Simulation summary

SnAuZr4C2 in P-6m2 by DFT-PBEsol -> mean atomic volume 17 Å³ per atom
VInSe2 in P-6m2 by PBEsol+DMFT -> maximum PM-phase persistent d-shell moment 0.374 μ_B, maximum short-time (τ = 0) d-shell moment 1.908 μ_B, mass enhancement factor 1.335
Ru2GaP in P4/mmm by PET-MAD-S 1.6 (machine-learned potential) (remark: without LO-TO splitting) -> highest optical phonon frequency at Γ 385 cm-1
PbIn2Br2I2 in C2/m by DFT-PBEsol -> mean atomic volume 37 Å³ per atom
PtCoO2 in R-3m, +3% shear strain between [1-100] and [11-20] by DFT (r2SCAN) -> average nearest-neighbour interatomic distance 1.915 Å, minimum first-shell coordination distance d_min of O 1.886 Å, longest O bond length in the first coordination shell 2.000 Å
Mg2Zn2SnPbO8 in C2/m, on the lattice of Mg2Zn2SnGeO8 by DFT-PBEsol (remark: without LO-TO splitting) -> highest optical phonon frequency at Γ 673 cm-1
Cd3Zn2STe4 in R3m by PET-OMAD-S+D3(BJ) (machine-learned potential) (remark: without LO-TO splitting) -> highest optical phonon frequency at Γ 309 cm-1
Ti4CrC4 in I4/m by PET-OMat-S (machine-learned potential) -> formation energy from the elements -0.7 eV per atom
Cd3AsBr3 in Pm by DFT (r2SCAN) -> formation energy from the elements -0.8 eV per atom
B2 AlRu in Pm-3m, ε_[111] = -4.5%, uniaxial by WC -> basal-plane ρλ 5.553 10⁻¹⁶ Ω m², bulk resistivity × MFP, c direction 5.517 10⁻¹⁶ Ω m²
ordered Cd0.75Hg0.25Te in R3m, ε_[1-100] = +0.75%, uniaxial by DFT (r2SCAN) -> mean atomic volume 35 Å³ per atom
As4SiS8 in F-43m, under 2 GPa pressure by DFT (r2SCAN) -> εs 25
YTi2S in R3m, with the lattice vectors of Ti2InS by hybrid DFT (HSE06) -> density of states within about 0.2 eV of the Fermi energy 0.607 states/eV per atom, mean carrier speed at the Fermi energy 3.318 10⁵ m/s
Ba2ZrGeO6 in Fm-3m, on the lattice of Ba2ZrSnO6 by hybrid DFT (HSE06) -> calculated bandgap energy 4.6 eV
Sn2CdZnP2As2 in C2 by PET-MAD-S 1.6+D3(BJ) (machine-learned potential) -> arithmetic mean of the Voigt and Reuss shear moduli 30.10 GPa, VRH-averaged elastic modulus E 77.77 GPa, maximum phonon frequency at Γ (simulation cell) 328.2 cm-1, CdSnPAs–ZnSnPAs mixing energy (I212121 endmembers as reference) 6.249 meV atom⁻¹, Poisson's ratio from the Hill-averaged bulk and shear moduli 0.292, vL (polycrystal) 4.434 km/s
Y3PS2 in Immm by DFT (r2SCAN) -> density of states within about 0.2 eV of the Fermi energy 0.350 states/eV per atom, arithmetic mean of the Voigt and Reuss shear moduli 60.35 GPa, VRH-averaged elastic modulus E 149.4 GPa, Poisson's ratio from the Hill-averaged bulk and shear moduli 0.237, vL (polycrystal) 6.168 km/s, isotropic aggregate VS 3.619 km/s
Mo2TiSe6 in P3m1, -1% (0001) biaxial strain by r²SCAN+D3(BJ) -> density of states within about 0.2 eV of the Fermi energy 0.140 states/eV per atom, strain energy per atom 2.721 meV atom⁻¹, mean in-plane stress σ∥ (positive = tensile) -2.151 GPa
ZrPtSSe3 in Pm by HSE06+D3(BJ) -> calculated direct band gap 1.044 eV, hole conductivity effective mass (directional harmonic mean) 0.414 mₑ
LaNiSi2 in R-3m by DFT (r2SCAN) -> mean atomic volume 18 Å³ per atom
Na4Sn2Se3STe2 in P1 by PBEsol+D3(BJ)+U -> calculated bandgap energy 1.6 eV
ordered GaAs0.8Sb0.2 in Cm by MACE-MPA-0 (machine-learned potential) -> lowest zone-center optical phonon frequency (negative if imaginary) 55.93 cm-1
ZnPt3CaSr in R3m, under 20 GPa pressure by hybrid DFT (HSE06) -> mean atomic volume 17 Å³ per atom
LiKTe in P-6m2 by optPBE-vdW -> calculated bandgap energy 2.1 eV
La2Sc3P4As in Imm2, +0.8% biaxial strain in the (010) plane by DFT-PBEsol -> density of states within about 0.2 eV of the Fermi energy 0.138 states/eV per atom, strain energy per atom 1.813 meV atom⁻¹, mean in-plane stress σ∥ (positive = tensile) 1.632 GPa
Al2Cu2SeSTe2 in C2, ε_[010] = -1.5%, uniaxial by optB88-vdW -> mean atomic volume 24 Å³ per atom
ordered Ta2.5Nb0.5Ru in I4/mmm by PET-OMAD-S (machine-learned potential) -> formation energy from the elements -0.2 eV per atom
Al2CoIr in Fm-3m, with the lattice vectors of IrRhAl2 by DFT-PBEsol -> density of states within about 0.2 eV of the Fermi energy 0.482 states/eV per atom, mean carrier speed at the Fermi energy 3.278 10⁵ m/s, maximum local spin moment 0.087 μ_B, ħω_p (directional average) 4.198 eV, bulk resistivity × MFP, directional mean 17.29 10⁻¹⁶ Ω m²
SnHf2S2Se4 in C2 by rVV10 -> mean atomic volume 26 Å³ per atom
Pt2CoMo in Cmcm by hybrid DFT (HSE06) -> density of states within about 0.4 eV of the Fermi energy 0.366 states/eV per atom, near-EF spin polarization 57.32 %, maximum local spin moment 2.429 μ_B
BiYSc6O12 in R-3 by DFT-PBEsol -> εs 21
TaLaBa2O6 in R-3, -3% (0001) biaxial strain, out-of-plane dimension fixed by DFT (LDA) -> calculated bandgap energy 3.7 eV
Ga2PtRh3 in P-3m1 by DFT-PBEsol -> lowest zone-center optical phonon frequency (negative if imaginary) 105.0 cm-1